Calculated properties

DFT (r2SCAN) run on Au5Zn2Al2(001) surface in C2/m, monoclinic, 15.5 Å slab finished: work function = 4.50 eV
PET-OMat-S (machine-learned potential) run on Ag2Zn7 in P-31m, trigonal, neutral hydrogen interstitial (H_i), supercell size: 27 atoms, chemical potential limit: Zn-rich finished: defect formation energy = 0.70 eV
SOGGA run on bcc chromium finished: density of states within about 0.4 eV of the Fermi level = 0.778 states/eV per atom
DFT-PBEsol run on V2W, (10-10)-oriented slab, roughly 11 Å in thickness, corresponding to a {211} face of the cubic parent finished: work function = 3.95 eV
DFT (r2SCAN) run on Pt5GaP in P4/mmm, tetragonal, gallium-site silver (AgGa), 1 out of 4 finished: substitution energy = 1.66 eV
hybrid DFT (HSE06) run on Cr2SbTe6 in P-31m, (11-20) surface, 7.0 Å film (remark: not the ground state) finished: theoretical band gap = 0.00 eV
DFT (r2SCAN) run on BiSbTe in Pnma, orthorhombic, neutral bismuth-on-tellurium antisite defect (BiTe), 24 atoms per supercell, pure elements as reference finished: defect formation energy = 0.91 eV
hybrid DFT (HSE06) run on SrRhCoAs2(100) surface in I-4m2, tetragonal, 3.9 Å slab (remark: doubtful: it includes the strain energy of another functional's geometry) finished: surface energy = 0.72 J/m²
DFT (LDA) run on Ba2CdSe3 in Pnma, In substituting for Cd, 1 in 8 (remark: doubtful: it includes the strain energy of another functional's geometry) finished: substitution energy = 0.73 eV
DFT (r2SCAN) run on ZnV2O4 in R3m, rhombohedral, neutral vanadium monovacancy (v_V) (4-fold site), 28 atoms per supercell, pure elements as reference finished: defect formation energy = 3.27 eV
GAM run on Pb5SSe2Te2 in I4mm, (100) surface, 9.3 Å film finished: ionization potential = 4.32 eV
hybrid DFT (HSE06) run on Y2ScZn in P4mm, tetragonal finished: density of states within about 0.4 eV of the Fermi level = 0.899 states/eV per atom
r²SCAN+rVV10 run on Ti6Pb2O in P-3m1, (10-10) surface, 15.4 Å film finished: density of states within about 0.2 eV of the Fermi level = 0.977 states/eV per atom
DFT (r2SCAN) run on Ti4O5 in I4/m, tetragonal, oxygen-site carbon (CO) (5-fold site), dopant: C, 5% finished: lattice constant a = 6.609 Å, lattice constant c = 4.142 Å, mean distance from the doped site to its 5 nearest neighbours = 2.035 Å, change in volume per atom = 0.369 %
SCAN run on Cs2SiH6 in Fm-3m, (110) surface, 11.8 Å film finished: electron affinity = 1.69 eV
r²SCAN+SOC run on TaNb2WC4(11-20) surface in R3m, rhombohedral, 7.8 Å slab finished: density of states within about 0.2 eV of the Fermi level = 0.407 states/eV per atom
DFT-PBEsol run on MgNi5, (010)-oriented slab, t ≈ 11 Å, outermost Ni atoms replaced with Pd finished: density of states within about 0.2 eV of the Fermi level = 1.104 states/eV per atom, spin polarisation near the Fermi level = -51.33 %, largest spin moment on one atom = 0.541 μB
hybrid DFT (HSE06) run on Rh2Pd13(010) surface in P-1, triclinic, 11.6 Å slab finished: net moment = 0.60 μB per atom
DFT (r2SCAN) run on NiPdIr4Si4 in C2/m, monoclinic finished: transverse speed of sound in a polycrystal = 2.025 km/s, elastic Debye temperature = 283.7 K
DFT-PBEsol run on V6GeSb in Pm-3, Si substituting for Ge, 1 in 4 finished: substitution energy = -0.47 eV
optB86b-vdW run on ordered ScTa0.5Nb0.5Ge, (001)-oriented slab, t ≈ 15 Å, outermost Sc atoms replaced with Hf finished: work function = 3.30 eV
DFT (r2SCAN) run on Na4MgSi2Se6 in C2, In substituting for Si, 1 in 4 finished: net spin moment of the cell = 1 μB, largest spin moment on one atom = 0.118 μB
DFT (r2SCAN) run on K2Li3Br5 in C2/m, (010) surface, 4.2 Å film finished: surface energy = 0.20 J/m²
PET-OMat-S (machine-learned potential) run on Ba2HgAsSb in P21/m, monoclinic finished: shear modulus (Hill average) = 12.85 GPa, Young's modulus (Hill average) = 32.93 GPa, Poisson's ratio (Hill average) = 0.282, longitudinal speed of sound in a polycrystal = 2.680 km/s, transverse speed of sound in a polycrystal = 1.478 km/s, elastic Debye temperature = 145.9 K